Computed values

A surface Hf atom (bonded to 6 O and H; 1.0 Å below the adsorbate-free surface's top heavy atom) beside reacted SiH4 (split into SiH3 (on Hf and O) and H (on Hf)) on clean monoclinic HfO2(001) slab (coverage 0.95 per nm²) was studied in HSE06 ΔSCF on r2SCAN+rVV10 geometries (remark: its lab check passed, but had no case like this; the surface is metastable, as it has a lower form; other products may be lower; less sure for a transition metal in a compound), where its EB(Hf 4f7/2) − EB(substrate Hf 4f7/2) equals -0.21 eV.